Computed values

gaseous ScCl2(OEt), name: dichloro(ethoxo)scandium / ωB97X-D3(BJ) / distance from the scandium centre to a ligand chlorine atom: 2.304 angstrom / Sc–O interatomic distance: 1.819 angstrom / θ(Cl–Sc–Cl): 123 deg / smallest chlorine–scandium–oxygen angle: 118 deg / largest chlorine–scandium–oxygen bond angle: 119 deg
pre-reaction complex for the gas-phase abstraction reaction ScCl₃ + CH₃ → ScCl₂ + CH₃Cl, doublet spin state / ωB97X-D3(BJ) / scissile Sc–Cl bond distance: 2.28 angstrom / Sc–Cl Mayer BO (bond cleaved in the reaction): 1.06 / C–Cl distance (bond formed in the reaction): 3.58 angstrom / MBO(C–Cl) for the bond formed during the reaction: 0.00